Calculated properties

According to PBE0, a neutral Zr vacancy (V_{Zr}) in PdZrBa2O6 (space group Fm-3m, No. 225) (40-atom supercell) has a theoretical gap between filled and empty levels of 0.000 eV, a net spin moment of the cell of 4 μB and a largest spin moment on one atom of 0.464 μB.
At the HSE06 hybrid DFT level, Rb-site Sr (Sr_{Rb}) in GaRbH2 (space group Pnma, No. 62) (1/16 substitution) shows a theoretical gap between filled and empty levels of 0.000 eV.
According to DFT (PBEsol), CdCu2SiSe2Te2 (space group Fmm2, No. 42) has a theoretical gap between filled and empty levels of 0.193 eV.
At the HSE06 hybrid DFT level, O-site S (S_{O}) in IrKCs2O6 (space group Fm-3m, No. 225) (1/24 substitution) shows a theoretical gap between filled and empty levels of 0.529 eV.